Within LDA, KSrMg4 (#216) is found to have a formation energy of 0.0 eV per atom.